With HSE06 on r2SCAN geometries, we obtain for an O atom (bonded to 1 In, 1 Ga and 2 Zn; 2.41 Å from the defect) at an O vacancy holding two H (charge 0; as two H on metals; the missing O was bonded to 1 In and 2 Ga; nearest metals Ga at 1.6 Å, In at 2.2 Å, Ga at 2.5 Å, Zn at 2.9 Å and Ga at 3.6 Å) in low-density a-InGaZnO4 model with ρ = 5.53 g·cm⁻³ (remark: such values missed their lab check; a learned potential made the glass) a ¹⁷O C_Q of -2.45 MHz.